First-principles data

The (10-10) surface of Rb2LiCrBr6 (P-3m1) (12.6 Å film) was studied in HISS, where its net moment equals 0.30 μB/atom.

Ge3Si (P21/m) was studied in SG4 (remark: doubtful: it includes the strain energy of another functional's geometry), where its energy of formation equals 0.02 eV/atom.

Within MACE-MPA-0 (machine-learned potential), Cu substituting for Pd in YPt5Pd2 (Pbam) (1 in 8) is found to have a substitution energy of 0.08 eV.

A neutral N vacancy defect (VN) in Ti₂GeN (No. 166) (28-atom supercell) was studied in DFT (r2SCAN), where its density of states within about 0.4 eV of the Fermi level equals 0.649 states/eV per atom.

Within DFT (PBEsol), HfCo₄Ag (No. 216) is found to have a density of states within about 0.4 eV of the Fermi level of 1.224 states/eV per atom, a spin polarisation near the Fermi level of -58.84 % and a largest spin moment on one atom of 1.265 μB.

Within SG4, P at the Sn position (PSn) in GeSi₅C₅Sn (No. 6) (on 1 of 4 sublattice sites) is found to have a density of states within about 0.4 eV of the Fermi level of 0.107 states/eV per atom.

Within DFT (r2SCAN), a neutral N interstitial in Sc5RuNi2 (I4/mcm) (32-atom cell) is found to have a density of states within about 0.4 eV of the Fermi level of 0.788 states/eV per atom.

A neutral Ti vacancy (site 2 of 3) in Ti5Pt3Ni2Ge5 (C2) (30-atom cell, from the pure elements) was studied in r²SCAN+rVV10 (remark: doubtful: it includes the strain energy of another functional's geometry), where its defect formation energy equals 4.45 eV.

W₂Mo₂S₇Te (No. 6) was studied in r²SCAN+D3(BJ), where its calculated widest gap near the Fermi level equals 0.783 eV and its calculated gap between filled and empty levels equals 0.783 eV.

Within hybrid DFT (HSE06), the Sc₂Pt₅Zn (100) surface (No. 55) (11.1 Å thick film) (remark: doubtful: it includes the strain energy of another functional's geometry) is found to have a surface energy of 2.09 J/m2.

Within DFT (r2SCAN), neutral antisite Zr on the Ge sublattice (ZrGe) in Zr₂Cu₂GeSiSb₂ (No. 115) (32-atom supercell) is found to have a density of states within about 0.4 eV of the Fermi level of 0.359 states/eV per atom.

A neutral B interstitial in Pd3AuP8 (R-3) (24-atom cell) was studied in hybrid DFT (HSE06), where its density of states within about 0.4 eV of the Fermi level equals 0.273 states/eV per atom.

P at the Se position (PSe) in MgZn₃Se₄ (No. 215) (on 1 of 16 sublattice sites) was studied in hybrid DFT (HSE06), where its calculated widest gap near the Fermi level equals 2.413 eV and its calculated gap between filled and empty levels equals 0.000 eV.

Within DFT (r2SCAN), the Pd₂AuGa₂ (100) surface (No. 127) (10.7 Å thick film) is found to have a work function of 4.84 eV.

Within DFT (r2SCAN), Nb at the Zr position (NbZr) (site 2 of 2) in HfZr₃O₈ (No. 121) (on 1 of 12 sublattice sites) is found to have a substitution energy of 3.32 eV.

Within SevenNet-0 (machine-learned potential), Cl at the O position (ClO) (site 2 of 6) in NbTi₃O₈ (No. 25) (on 1 of 16 sublattice sites) is found to have a substitution energy of 2.57 eV.

Within r²SCAN+rVV10, the (10-10) surface of Sc2ZnAl3 (P63/mmc) (13.8 Å film) is found to have a density of states within about 0.2 eV of the Fermi level of 0.724 states/eV per atom.

A (10-10) film of RbVBr3 (about 13 Å thick) was studied in DFT (r2SCAN), where its largest spin moment on one atom equals 2.644 μB.

Within SevenNet-l3i5 (machine-learned potential), Pd at the Ni position (PdNi) (3-fold site) in Ti₄NbNi₃Ge₄ (No. 6) (on 1 of 6 sublattice sites) is found to have a substitution energy of -0.17 eV.

Within DFT (r2SCAN), Co₂Ga₂Sn (No. 164) is found to have a density of states within about 0.4 eV of the Fermi level of 0.705 states/eV per atom.

Within DFT (r2SCAN), P at the C position (PC) in Mo₂BC (No. 63) (on 1 of 8 sublattice sites) is found to have a density of states within about 0.4 eV of the Fermi level of 0.372 states/eV per atom.

Within hybrid DFT (HSE06), B substituting for Ga in GaAl2Sb3 (Cc) (1 in 6) is found to have a calculated widest gap near the Fermi level of 1.408 eV and a calculated gap between filled and empty levels of 1.408 eV.

the SrNi₄In₂ (101) surface (No. 140) (13.8 Å thick film) was studied in DFT (r2SCAN), where its calculated band gap equals 0.00 eV.

Ti₂TaMo₂ (No. 166) was studied in EAM (force field), where its shear modulus (Hill average) equals 70.86 GPa, its Young's modulus (Hill average) equals 186.0 GPa, its elastic constant C11 equals 276.4 GPa, its elastic constant C12 equals 121.5 GPa, its elastic constant C13 equals 98.28 GPa and its elastic constant C33 equals 300.5 GPa.